Relaxed structures from a DFT study of In on Al's site near the interface of amorphous Al2O3 on bixbyite In2O3(001)

They can include metastable forms and reference structures, such as a clean host or a free molecule. Learned potentials proposed many of the starting structures, and made any amorphous part.

A periodic cell (Al43In49O138, charge +1, net moment 1 μB), relaxed in r2SCAN:
230
Lattice="10.1571 0 0 0 10.1571 0 0 0 26.5713" pbc="T T T"
O 6.673 4.121 0.068
O 2.1 4.522 0.157
O 3.895 9.358 0.308
In 0.172 4.945 1.006
In 2.635 7.725 0.965
In 0.207 9.796 1.065
In 7.942 2.707 1.163
In 2.741 2.762 1.186
In 5.295 5.406 1.184
In 7.616 7.718 1.183
In 5.262 0.502 1.282
O 9.316 1.223 2.068
O 1.212 6.408 2.107
O 6.32 9.073 2.132
O 4.247 3.971 2.191
O 3.993 6.747 2.308
O 1.719 9.131 2.398
O 3.662 1.297 2.534
O 8.807 4.148 2.47
O 6.759 6.285 2.495
O 9.087 8.639 2.466
O 6.52 1.715 2.586
O 1.395 3.62 2.595
In 7.838 0.105 3.333
In 2.679 5.207 3.305
In 10.014 2.674 3.671
In 0.491 7.728 3.651
In 5.52 7.714 3.664
In 4.936 2.644 3.756
In 2.669 0.125 3.987
In 7.801 5.202 4.038
O 4.008 8.692 4.727
O 8.769 1.26 4.842
O 1.368 1.691 4.804
O 6.463 3.651 4.8
O 9.112 6.784 4.778
O 6.798 9.159 4.831
O 3.673 4.108 4.875
O 1.738 6.328 4.85
O 9.227 4.011 5.238
O 6.335 6.41 5.217
O 1.261 9.089 5.19
O 4.109 1.306 5.256
In 0.168 0.476 6.211
In 2.702 2.679 6.215
In 7.798 2.678 6.218
In 5.239 4.874 6.226
In 0.167 5.56 6.213
In 2.683 7.751 6.202
In 7.769 7.753 6.198
In 5.241 9.941 6.19
O 6.354 1.341 7.147
O 9.2 9.092 7.147
O 1.282 4.021 7.185
O 4.108 6.414 7.164
O 6.817 4.104 7.534
O 8.747 6.334 7.533
O 3.652 9.186 7.512
O 1.732 1.257 7.557
O 9.135 1.705 7.621
O 4.042 3.64 7.644
O 1.349 6.79 7.625
O 6.424 8.731 7.592
In 7.768 0.14 8.374
In 2.693 5.214 8.413
In 4.881 7.776 8.719
In 9.961 7.755 8.747
In 0.519 2.675 8.755
In 5.586 2.679 8.752
In 2.692 0.149 9.086
In 7.783 5.223 9.079
O 9.133 3.64 9.849
O 6.43 6.802 9.786
O 6.803 1.254 9.904
O 4.023 1.725 9.908
O 3.652 6.361 9.922
O 1.34 8.74 9.858
O 8.737 9.188 9.901
O 1.735 4.095 9.969
O 1.268 1.34 10.344
O 6.383 4.034 10.279
O 9.202 6.405 10.324
O 4.104 9.139 10.277
In 7.803 2.657 11.236
In 5.231 5.572 11.221
In 2.71 7.804 11.248
In 7.726 7.787 11.245
In 5.199 0.534 11.304
In 2.695 2.662 11.349
In 0.16 4.845 11.29
In 0.122 9.968 11.278
O 4.146 4.022 12.173
O 1.316 6.384 12.239
O 6.291 9.134 12.162
O 9.191 1.329 12.344
O 6.749 6.347 12.518
O 6.419 1.822 12.608
O 8.799 4.013 12.631
O 9.1 8.735 12.62
O 1.716 9.174 12.631
O 4.029 6.88 12.666
O 3.633 1.296 12.843
O 1.362 3.62 12.772
In 7.661 0.148 13.429
In 2.758 5.257 13.375
In 0.467 7.701 13.675
In 10.028 2.63 13.915
In 4.923 2.706 13.907
In 7.73 5.184 13.948
In 5.477 7.799 13.867
In 2.566 0.043 14.269
O 9.178 6.509 14.552
O 3.831 4.278 14.837
O 6.956 8.932 14.77
O 6.623 3.674 15.025
O 4.2 9.161 14.995
O 1.122 1.355 15.102
O 8.736 1.028 15.168
O 5.995 1.321 15.237
O 6.246 6.25 15.249
O 2.186 6.326 15.242
O 0.99 8.831 15.425
O 9.087 3.636 15.595
Al 7.505 2.216 15.757
In 8.119 7.72 15.861
Al 10.117 0.145 16.121
Al 4.871 0.264 16.07
O 3.447 1.328 16.283
O 1.524 3.878 16.334
Al 6.023 4.833 16.256
Al 2.997 4.961 16.283
Al 1.518 7.261 16.639
Al 1.924 2.117 16.71
Al 10.071 4.641 16.711
O 10.102 6.425 17.051
O 9.112 9.134 17.077
O 4.623 4.235 17.154
O 7.449 4.925 17.43
O 0.659 1.096 17.546
O 7.332 2.138 17.544
O 6.925 7.585 17.493
O 5.55 9.964 17.612
O 2.708 6.088 17.695
O 1.368 8.467 18.007
O 9.755 3.977 18.418
O 2.414 2.895 18.481
Al 7.985 3.508 18.475
Al 7.5 6.327 18.519
Al 9.784 8.258 18.478
Al 4.15 3.283 18.557
Al 5.827 8.394 18.621
Al 6.524 0.894 18.674
O 4.112 8.015 18.954
Al 0.753 0.779 19.296
Al 2.558 8.749 19.264
O 5.015 1.909 19.386
Al 3.413 6.294 19.367
Al 1.086 3.642 19.45
O 8.87 6.991 19.498
O 6.186 6.686 19.588
O 6.796 9.505 19.633
O 2.463 0.292 19.718
O 4.213 4.625 19.697
O 9.746 9.614 19.712
O 6.906 4.024 19.757
O 7.717 1.548 20.012
O 0.31 2.228 20.244
O 2.056 7.341 20.206
O 1.826 4.821 20.578
Al 3.922 1.053 20.749
Al 5.861 5.353 20.68
Al 8.195 9.93 20.692
Al 6.464 2.618 20.9
O 4.227 6.283 21.27
Al 8.426 6.822 21.283
O 3.06 2.467 21.517
Al 3.605 4.28 21.509
Al 1.46 6.344 21.523
Al 9.27 2.331 21.628
O 5.534 1.23 21.712
O 5.397 3.947 21.806
O 7.86 8.435 21.819
O 3.701 9.494 21.76
O 7.178 5.748 21.882
O 9.917 6.146 22.013
O 9.09 0.606 22.075
O 7.748 3.034 22.087
Al 3.92 7.739 22.198
O 0.175 3.412 22.612
O 2.289 7.334 22.794
O 1.445 0.928 22.945
Al 1.864 2.804 22.908
Al 6.833 4.234 23.104
O 2.752 4.486 23.072
Al 2.895 10.136 23.187
Al 10.106 0.065 23.41
Al 9.85 4.967 23.427
Al 6.946 8.33 23.355
Al 5.694 1.173 23.451
O 5.197 7.82 23.484
O 0.032 8.552 23.956
O 6.874 10.035 24.008
O 4.083 0.882 24.118
O 6.161 2.709 24.137
O 8.304 4.681 24.188
O 5.893 5.338 24.276
O 0.832 5.811 24.528
O 7.845 7.324 24.468
Al 1.691 7.627 24.519
O 2.497 9.262 24.621
O 1.72 2.983 24.686
O 9.473 1.034 24.816
Al 4.887 6.669 24.884
Al 2.437 4.773 24.951
O 3.16 6.689 25.293
Al 7.887 0.393 25.396
Al 7.406 5.693 25.393
Al 9.367 7.762 25.396
Al 0.49 2.168 25.609
O 4.264 4.396 25.582
Al 3.227 0.382 25.741
Al 5.5 3.033 25.723
O 6.004 6.806 26.316
O 0.86 8.008 26.288
O 8.554 9.166 26.323
O 6.865 1.351 26.43
O 4.259 1.885 26.464
O 1.604 1.067 26.555
O 9.653 3.214 26.558
O 8.78 6.327 26.552

A periodic cell (Al43In49O138, charge +2), relaxed in r2SCAN:
230
Lattice="10.1571 0 0 0 10.1571 0 0 0 26.5713" pbc="T T T"
O 6.713 4.156 0.045
O 8.797 6.344 0.023
O 2.193 4.509 0.097
O 3.932 9.349 0.276
In 0.263 4.931 1
In 2.643 7.733 0.98
In 0.24 9.817 1.069
In 8 2.726 1.187
In 2.776 2.772 1.175
In 5.35 5.424 1.245
In 7.686 7.751 1.244
In 5.256 0.5 1.304
O 9.348 1.244 2.058
O 1.253 6.419 2.1
O 6.343 9.087 2.131
O 4.288 3.974 2.176
O 4.029 6.763 2.314
O 1.754 9.147 2.393
O 3.679 1.31 2.529
O 8.851 4.172 2.469
O 6.806 6.309 2.502
O 9.133 8.679 2.488
O 6.544 1.729 2.558
O 1.429 3.641 2.57
In 2.713 5.221 3.322
In 7.863 0.135 3.352
In 10.054 2.7 3.688
In 0.528 7.74 3.668
In 5.546 7.736 3.691
In 4.965 2.655 3.766
In 2.693 0.141 4.002
In 7.84 5.213 4.057
O 4.027 8.709 4.73
O 8.801 1.286 4.838
O 1.399 1.71 4.801
O 6.497 3.662 4.791
O 9.139 6.802 4.777
O 6.822 9.177 4.83
O 3.705 4.116 4.867
O 1.764 6.342 4.85
O 9.259 4.026 5.242
O 6.363 6.42 5.214
O 1.285 9.106 5.19
O 4.136 1.319 5.251
In 0.192 0.489 6.223
In 2.728 2.691 6.229
In 7.822 2.693 6.231
In 5.265 4.889 6.237
In 0.191 5.575 6.23
In 2.705 7.766 6.218
In 7.794 7.767 6.21
In 5.26 9.957 6.208
O 6.377 1.356 7.146
O 9.221 9.105 7.148
O 1.307 4.031 7.185
O 4.13 6.427 7.163
O 6.838 4.117 7.531
O 8.765 6.343 7.533
O 3.671 9.202 7.515
O 1.754 1.268 7.556
O 9.157 1.716 7.62
O 4.066 3.653 7.641
O 1.369 6.804 7.627
O 6.443 8.742 7.592
In 7.788 0.152 8.384
In 2.712 5.223 8.423
In 4.898 7.788 8.731
In 0.536 2.686 8.763
In 5.601 2.687 8.762
In 9.976 7.763 8.759
In 2.704 0.158 9.097
In 7.799 5.232 9.087
O 9.143 3.645 9.85
O 6.444 6.808 9.785
O 6.814 1.261 9.905
O 4.035 1.734 9.908
O 3.667 6.372 9.923
O 1.353 8.749 9.861
O 8.751 9.194 9.904
O 1.748 4.103 9.97
O 1.277 1.346 10.344
O 6.395 4.041 10.279
O 9.214 6.412 10.324
O 4.113 9.146 10.281
In 7.812 2.663 11.244
In 5.241 5.577 11.226
In 7.735 7.792 11.25
In 5.207 0.541 11.31
In 0.168 4.849 11.293
In 2.715 7.81 11.255
In 0.132 9.974 11.288
In 2.703 2.667 11.354
O 4.154 4.027 12.175
O 1.319 6.391 12.241
O 6.298 9.138 12.162
O 9.198 1.333 12.35
O 6.758 6.352 12.518
O 6.426 1.825 12.613
O 8.806 4.02 12.632
O 9.103 8.737 12.627
O 1.715 9.173 12.638
O 4.034 6.883 12.665
O 3.636 1.298 12.844
O 1.368 3.623 12.773
In 7.668 0.149 13.431
In 2.761 5.262 13.371
In 0.463 7.697 13.684
In 10.031 2.636 13.919
In 4.923 2.71 13.907
In 5.475 7.81 13.863
In 7.737 5.188 13.951
In 2.563 0.048 14.269
O 9.175 6.514 14.58
O 3.832 4.29 14.838
O 6.942 8.948 14.779
O 6.617 3.679 15.02
O 4.189 9.161 15
O 1.115 1.352 15.104
O 8.729 1.029 15.177
O 5.983 1.327 15.248
O 2.165 6.326 15.24
O 6.246 6.26 15.243
O 0.983 8.829 15.437
O 9.078 3.647 15.591
Al 7.495 2.22 15.754
In 8.083 7.72 15.873
Al 10.102 0.136 16.127
Al 4.861 0.263 16.074
Al 6.003 4.84 16.239
O 3.442 1.333 16.291
O 1.511 3.878 16.338
Al 2.98 4.963 16.277
Al 1.509 7.274 16.632
Al 1.912 2.111 16.704
Al 10.06 4.655 16.706
O 10.093 6.442 17.08
O 9.098 9.119 17.089
O 4.611 4.246 17.151
O 7.425 4.929 17.426
O 0.648 1.089 17.546
O 7.321 2.138 17.545
O 6.876 7.568 17.507
O 5.524 9.959 17.627
O 2.679 6.082 17.693
O 1.371 8.463 18.019
O 9.736 3.972 18.409
O 2.409 2.882 18.479
Al 4.141 3.281 18.538
Al 7.967 3.519 18.461
Al 7.477 6.32 18.527
Al 9.785 8.213 18.469
Al 5.804 8.391 18.641
Al 6.53 0.883 18.661
O 4.101 7.977 18.992
Al 0.743 0.753 19.288
Al 2.549 8.731 19.285
O 5.022 1.924 19.391
Al 1.064 3.623 19.421
Al 3.345 6.264 19.368
O 8.859 6.961 19.504
O 6.789 9.504 19.635
O 2.461 0.281 19.723
O 4.201 4.623 19.687
O 6.23 6.706 19.669
O 9.743 9.585 19.715
O 6.896 4.036 19.759
O 7.726 1.543 20.011
O 0.306 2.21 20.241
O 2.029 7.331 20.24
O 1.801 4.816 20.538
Al 3.9 1.051 20.731
Al 5.819 5.341 20.687
Al 8.194 9.897 20.683
Al 6.428 2.598 20.857
O 4.192 6.244 21.293
Al 8.348 6.779 21.266
O 3.032 2.459 21.517
Al 3.563 4.276 21.487
Al 1.413 6.305 21.543
Al 9.216 2.304 21.576
O 5.514 1.202 21.69
O 5.354 3.909 21.798
O 7.842 8.405 21.823
O 3.683 9.468 21.768
O 7.715 3.03 22.049
O 7.086 5.736 21.971
O 9.85 6.107 22.013
O 9.056 0.588 22.075
Al 3.874 7.713 22.187
O 0.093 3.383 22.626
O 2.247 7.315 22.814
O 1.424 0.913 22.939
Al 1.799 2.796 22.865
O 2.639 4.519 23.013
Al 6.773 4.161 23.071
Al 2.882 10.135 23.18
Al 10.083 0.063 23.4
Al 5.692 1.133 23.417
Al 9.745 4.945 23.426
Al 6.948 8.301 23.357
O 5.191 7.788 23.48
O 10.155 8.551 23.965
O 6.864 10.004 24.019
O 4.089 0.865 24.112
O 6.224 2.651 24.104
O 8.158 4.694 24.201
O 5.431 5.156 24.312
O 0.744 5.783 24.538
O 7.806 7.286 24.503
Al 1.652 7.642 24.524
O 1.722 2.975 24.649
O 2.497 9.254 24.618
O 9.474 1.032 24.819
Al 2.355 4.774 24.878
Al 4.82 6.783 24.916
O 4.52 4.35 25.204
O 3.115 6.659 25.303
Al 7.884 0.404 25.385
Al 9.345 7.772 25.408
Al 7.446 5.681 25.518
Al 0.505 2.164 25.593
Al 3.242 0.384 25.724
Al 5.666 2.892 25.743
O 5.991 6.743 26.277
O 0.849 8.02 26.291
O 8.533 9.181 26.333
O 6.872 1.429 26.391
O 1.632 1.076 26.541
O 4.292 1.91 26.451
O 9.676 3.239 26.528

A periodic cell (Al43In49O138, charge -1, net moment 1 μB), relaxed in r2SCAN:
230
Lattice="10.1571 0 0 0 10.1571 0 0 0 26.5713" pbc="T T T"
O 6.488 4.053 0.101
O 1.945 4.506 0.25
O 3.877 9.478 0.327
In 2.674 7.773 0.949
In 7.866 2.701 1.112
In 0.08 4.963 1.085
In 7.599 7.76 1.145
In 0.206 9.835 1.06
In 5.283 0.574 1.243
In 2.698 2.791 1.234
In 5.348 5.441 1.267
O 9.308 1.246 2.072
O 1.202 6.444 2.123
O 6.302 9.1 2.123
O 4.199 4.031 2.213
O 4.005 6.795 2.326
O 1.72 9.171 2.39
O 3.658 1.339 2.528
O 8.733 4.137 2.468
O 6.797 6.341 2.517
O 9.075 8.663 2.455
O 6.502 1.746 2.608
O 1.362 3.645 2.668
In 7.823 0.124 3.316
In 2.658 5.249 3.312
In 0.48 7.761 3.642
In 9.976 2.671 3.673
In 5.519 7.759 3.668
In 4.918 2.677 3.756
In 2.666 0.15 3.979
In 7.793 5.221 4.056
O 4 8.724 4.741
O 1.352 1.698 4.811
O 6.448 3.673 4.813
O 9.109 6.803 4.784
O 6.794 9.187 4.84
O 8.746 1.264 4.853
O 3.659 4.137 4.891
O 1.729 6.354 4.869
O 9.213 4.023 5.245
O 6.322 6.434 5.225
O 1.252 9.104 5.191
O 4.102 1.332 5.26
In 0.158 0.485 6.208
In 2.688 2.698 6.208
In 7.782 2.687 6.22
In 5.226 4.894 6.229
In 0.164 5.575 6.21
In 2.675 7.772 6.206
In 7.764 7.771 6.196
In 5.232 9.962 6.194
O 6.342 1.352 7.168
O 1.272 4.036 7.192
O 4.104 6.432 7.178
O 9.196 9.104 7.16
O 6.803 4.114 7.542
O 8.742 6.347 7.537
O 3.652 9.198 7.526
O 1.726 1.268 7.563
O 9.121 1.712 7.627
O 1.35 6.804 7.641
O 6.423 8.742 7.604
O 4.028 3.651 7.658
In 7.764 0.147 8.384
In 2.691 5.228 8.416
In 0.512 2.685 8.743
In 4.886 7.779 8.725
In 9.959 7.768 8.745
In 5.574 2.688 8.755
In 2.691 0.158 9.084
In 7.783 5.228 9.071
O 9.13 3.647 9.84
O 6.435 6.802 9.807
O 6.797 1.255 9.926
O 4.024 1.725 9.926
O 3.662 6.359 9.939
O 1.341 8.749 9.871
O 8.733 9.195 9.919
O 1.736 4.102 9.975
O 1.263 1.352 10.347
O 6.381 4.034 10.288
O 9.207 6.415 10.325
O 4.105 9.142 10.288
In 7.8 2.666 11.234
In 5.252 5.574 11.239
In 2.713 7.806 11.249
In 5.201 0.525 11.308
In 2.688 2.663 11.344
In 0.165 4.856 11.273
In 7.741 7.766 11.26
In 0.13 9.979 11.274
O 4.152 4.014 12.177
O 1.312 6.398 12.247
O 6.295 9.115 12.166
O 9.198 1.34 12.361
O 6.432 1.808 12.636
O 8.794 4.032 12.589
O 6.78 6.324 12.567
O 9.112 8.754 12.627
O 1.726 9.187 12.645
O 4.036 6.869 12.668
O 1.377 3.632 12.774
O 3.625 1.293 12.86
In 7.688 0.125 13.39
In 2.754 5.259 13.367
In 0.496 7.728 13.692
In 4.914 2.721 13.871
In 10.013 2.674 13.907
In 5.492 7.766 13.867
In 7.83 5.164 14.023
In 2.56 0.056 14.297
O 9.154 6.648 14.562
O 3.882 4.322 14.829
O 6.903 8.991 14.787
O 4.14 9.041 15.026
O 1.061 1.374 15.103
O 6.663 3.588 15.08
O 8.672 1.076 15.211
O 5.809 1.261 15.246
O 2.152 6.312 15.236
O 6.276 6.213 15.263
O 9.225 3.957 15.404
O 1.021 8.861 15.455
Al 7.284 2.028 15.781
In 8.068 7.776 15.875
Al 4.785 0.14 16.108
Al 10.1 0.163 16.132
O 3.351 1.186 16.275
Al 6.032 4.79 16.253
Al 3.025 4.958 16.277
O 1.577 3.869 16.361
Al 1.579 7.305 16.643
Al 1.908 2.093 16.721
Al 10.151 4.727 16.678
O 4.631 4.17 17.141
O 10.152 6.491 17.101
O 9.127 9.13 17.085
O 7.439 4.914 17.434
O 6.92 7.577 17.519
O 0.636 1.089 17.554
O 7.294 2.088 17.558
O 5.531 9.916 17.64
O 2.741 6.101 17.66
O 1.419 8.463 18.056
O 9.754 3.943 18.319
Al 7.985 3.492 18.429
O 2.446 2.819 18.454
Al 7.515 6.314 18.531
Al 9.826 8.183 18.454
Al 4.168 3.242 18.559
Al 6.508 0.841 18.719
Al 5.8 8.328 18.68
O 4.094 7.959 19.012
Al 0.752 0.724 19.293
Al 1.082 3.606 19.348
O 5.016 1.864 19.396
Al 3.263 6.193 19.409
Al 2.564 8.708 19.374
O 8.898 6.95 19.495
O 6.207 6.664 19.601
O 6.929 3.958 19.747
O 4.265 4.591 19.677
O 6.773 9.463 19.671
O 9.745 9.56 19.696
O 2.458 0.274 19.759
O 7.731 1.492 20.038
O 0.306 2.211 20.183
O 1.859 4.897 20.261
O 2.058 7.333 20.338
Al 5.91 5.333 20.685
Al 8.211 9.855 20.705
Al 3.929 1.029 20.776
Al 6.468 2.588 20.917
O 4.23 6.236 21.288
Al 8.542 6.782 21.302
Al 3.667 4.261 21.444
O 3.084 2.489 21.513
Al 9.234 2.28 21.554
O 5.531 1.228 21.735
Al 1.637 6.175 21.679
O 5.422 3.939 21.811
O 7.302 5.664 21.808
O 7.883 8.376 21.826
O 3.726 9.498 21.776
O 9.133 0.561 22.047
O 10.03 6.113 22.032
O 7.735 2.953 22.116
Al 3.963 7.723 22.221
O 0.121 3.391 22.506
O 2.456 4.678 22.708
Al 1.799 2.855 22.811
O 1.472 0.972 22.924
O 2.372 7.369 22.889
Al 6.933 4.227 23.119
Al 2.916 0.003 23.2
Al 10.146 0.086 23.409
Al 9.933 4.945 23.427
Al 6.928 8.289 23.366
Al 5.724 1.189 23.482
O 5.204 7.744 23.503
O 0.086 8.579 23.953
O 6.889 10.022 23.988
O 4.097 0.928 24.112
O 6.156 2.73 24.17
O 8.418 4.651 24.205
O 6.107 5.387 24.185
O 7.934 7.357 24.444
O 1.643 3.143 24.59
O 0.835 5.873 24.572
Al 1.737 7.722 24.565
O 2.473 9.372 24.66
O 9.487 1.062 24.79
Al 4.817 6.361 24.901
Al 2.31 4.866 25.139
O 4.089 4.587 25.285
Al 7.467 5.777 25.296
Al 7.92 0.358 25.38
Al 9.431 7.766 25.395
O 3.124 6.821 25.45
Al 0.464 2.257 25.583
Al 5.261 3.287 25.575
Al 3.226 0.489 25.748
O 6.005 6.742 26.291
O 0.867 8.072 26.312
O 8.599 9.148 26.299
O 4.22 2.02 26.421
O 1.595 1.179 26.523
O 6.935 1.188 26.509
O 8.782 6.341 26.55
O 9.582 3.235 26.552

A periodic cell (Al43In49O138), relaxed in r2SCAN:
230
Lattice="10.1571 0 0 0 10.1571 0 0 0 26.5713" pbc="T T T"
O 6.488 4.057 0.125
O 1.956 4.528 0.256
O 3.882 9.5 0.338
In 2.685 7.791 0.945
In 7.874 2.717 1.115
In 0.086 4.983 1.074
In 7.601 7.777 1.141
In 0.214 9.851 1.057
In 5.292 0.594 1.242
In 2.705 2.808 1.23
In 5.347 5.456 1.26
O 9.316 1.259 2.083
O 1.207 6.456 2.128
O 6.308 9.117 2.129
O 4.202 4.051 2.223
O 4.009 6.811 2.335
O 1.724 9.185 2.399
O 3.664 1.356 2.537
O 8.744 4.152 2.475
O 6.798 6.356 2.521
O 9.078 8.677 2.462
O 6.507 1.759 2.621
O 1.372 3.654 2.676
In 7.829 0.137 3.314
In 2.66 5.26 3.308
In 0.485 7.774 3.639
In 9.982 2.684 3.671
In 5.526 7.773 3.664
In 4.919 2.692 3.755
In 2.67 0.164 3.978
In 7.796 5.234 4.052
O 4.008 8.734 4.743
O 1.354 1.709 4.817
O 6.449 3.688 4.815
O 9.114 6.814 4.787
O 6.801 9.197 4.841
O 8.751 1.277 4.856
O 3.66 4.148 4.897
O 1.733 6.365 4.87
O 9.214 4.036 5.248
O 6.326 6.446 5.229
O 1.259 9.116 5.195
O 4.104 1.342 5.265
In 0.162 0.497 6.208
In 2.691 2.708 6.21
In 7.787 2.699 6.217
In 5.229 4.902 6.229
In 0.166 5.586 6.208
In 2.678 7.781 6.203
In 7.767 7.78 6.195
In 5.236 9.971 6.19
O 6.349 1.362 7.157
O 1.272 4.044 7.191
O 4.102 6.44 7.173
O 9.2 9.113 7.156
O 6.808 4.123 7.54
O 8.743 6.355 7.538
O 3.652 9.207 7.522
O 1.729 1.277 7.566
O 9.127 1.724 7.627
O 1.348 6.812 7.636
O 6.422 8.754 7.598
O 4.033 3.661 7.657
In 7.769 0.156 8.376
In 2.686 5.232 8.413
In 4.883 7.791 8.72
In 9.958 7.77 8.749
In 0.518 2.688 8.753
In 5.58 2.694 8.752
In 2.689 0.161 9.089
In 7.784 5.235 9.077
O 9.132 3.648 9.85
O 6.431 6.812 9.79
O 6.799 1.261 9.908
O 4.026 1.729 9.91
O 3.654 6.37 9.924
O 1.341 8.749 9.866
O 8.736 9.198 9.908
O 1.735 4.103 9.971
O 6.386 4.04 10.281
O 9.203 6.412 10.327
O 4.105 9.147 10.283
O 1.266 1.347 10.352
In 7.801 2.657 11.235
In 5.231 5.575 11.217
In 5.204 0.535 11.307
In 2.698 2.665 11.346
In 0.158 4.848 11.288
In 2.715 7.809 11.252
In 7.734 7.787 11.253
In 0.128 9.968 11.286
O 4.149 4.02 12.165
O 1.321 6.385 12.231
O 6.298 9.133 12.168
O 9.186 1.323 12.345
O 6.753 6.337 12.517
O 6.423 1.821 12.613
O 8.799 4.006 12.622
O 9.114 8.733 12.624
O 1.725 9.17 12.643
O 4.036 6.875 12.664
O 3.64 1.287 12.839
O 1.361 3.617 12.764
In 7.663 0.137 13.442
In 2.761 5.252 13.364
In 0.482 7.692 13.685
In 10.036 2.614 13.902
In 4.922 2.686 13.917
In 7.725 5.161 13.949
In 5.499 7.776 13.868
In 2.592 0.03 14.28
O 9.172 6.501 14.516
O 3.808 4.244 14.819
O 6.987 8.898 14.773
O 6.612 3.654 15.038
O 4.224 9.123 14.985
O 1.121 1.334 15.084
O 8.745 1.009 15.177
O 6.015 1.283 15.226
O 6.251 6.227 15.248
O 2.184 6.311 15.226
O 1.01 8.812 15.444
O 9.072 3.624 15.556
Al 7.508 2.196 15.755
In 8.149 7.688 15.88
Al 10.131 0.125 16.121
Al 4.9 0.218 16.065
O 3.459 1.283 16.208
O 1.516 3.845 16.302
Al 6.038 4.825 16.273
Al 2.989 4.933 16.265
Al 1.949 2.087 16.683
Al 10.065 4.616 16.67
Al 1.52 7.229 16.654
O 10.089 6.391 16.997
O 4.624 4.211 17.13
O 9.137 9.115 17.086
O 7.455 4.92 17.439
O 0.699 1.059 17.533
O 7.332 2.118 17.542
O 6.941 7.57 17.501
O 5.552 9.938 17.622
O 2.672 6.047 17.669
O 1.384 8.402 18.063
O 2.455 2.852 18.418
O 9.753 3.934 18.356
Al 4.183 3.266 18.548
Al 7.988 3.49 18.467
Al 7.538 6.327 18.538
Al 9.801 8.272 18.511
Al 6.532 0.87 18.686
Al 5.82 8.347 18.651
O 4.103 7.941 18.949
Al 0.793 0.76 19.29
Al 1.103 3.63 19.348
Al 2.581 8.701 19.336
O 5.034 1.888 19.384
Al 3.258 6.188 19.395
O 8.922 6.987 19.497
O 6.239 6.702 19.613
O 6.8 9.494 19.646
O 2.492 0.27 19.729
O 4.276 4.609 19.675
O 9.759 9.626 19.715
O 6.93 4.001 19.758
O 7.747 1.541 20.023
O 0.348 2.23 20.195
O 1.877 4.913 20.277
O 2.1 7.352 20.349
Al 5.92 5.373 20.698
Al 8.209 9.902 20.713
Al 3.955 1.042 20.767
Al 6.481 2.62 20.918
O 4.257 6.252 21.297
Al 8.553 6.814 21.308
Al 3.684 4.278 21.447
O 3.102 2.501 21.51
Al 9.257 2.312 21.558
O 5.556 1.248 21.73
Al 1.656 6.196 21.684
O 5.437 3.963 21.819
O 7.315 5.698 21.825
O 7.892 8.411 21.826
O 3.747 9.521 21.778
O 10.046 6.143 22.035
O 9.133 0.597 22.057
O 7.754 2.985 22.114
Al 3.977 7.743 22.218
O 0.141 3.417 22.515
O 2.48 4.692 22.724
Al 1.818 2.872 22.814
O 1.482 0.991 22.926
O 2.39 7.386 22.897
Al 6.947 4.251 23.121
Al 2.93 0.025 23.198
Al 10.154 0.108 23.409
Al 9.946 4.972 23.426
Al 6.936 8.314 23.366
Al 5.736 1.211 23.479
O 5.214 7.762 23.511
O 0.101 8.602 23.959
O 6.896 10.043 23.995
O 4.108 0.953 24.114
O 6.174 2.748 24.177
O 8.434 4.676 24.211
O 6.12 5.402 24.201
O 7.946 7.386 24.449
O 1.661 3.153 24.6
O 0.85 5.894 24.58
Al 1.754 7.744 24.566
O 2.487 9.395 24.662
O 9.498 1.078 24.799
Al 4.83 6.39 24.902
Al 2.322 4.877 25.137
O 4.102 4.614 25.307
Al 7.486 5.807 25.29
Al 7.928 0.377 25.383
Al 9.445 7.792 25.397
O 3.14 6.852 25.467
Al 0.473 2.273 25.585
Al 5.272 3.307 25.576
Al 3.237 0.507 25.748
O 6.022 6.766 26.302
O 0.877 8.098 26.324
O 8.609 9.168 26.31
O 4.229 2.038 26.428
O 1.601 1.196 26.537
O 6.949 1.198 26.524
O 9.593 3.248 26.563
O 8.795 6.362 26.556
